At the r²SCAN+rVV10 level, a surface Al atom (bonded to 4 O, and to O of the adsorbate; 1.7 Å below the adsorbate-free surface's top heavy atom) beside intact adsorbed Hf(OtBu)4 on OH-terminated amorphous Al$_{2}$O$_{3}$ (7.2 OH nm⁻²) (surface concentration Γ = 0.45 nm⁻²) (remark: one small patch, and a learned potential made the glass; the surface is metastable, as it has a lower form; partly dissociated, with a bond stretched by over 18%; a bond of the surface opens) shows a shortest bond length Al-O of 1.82 Å, a longest bond length Al-O of 1.95 Å and a bond length Al-O (to the adsorbate) of 1.83 Å.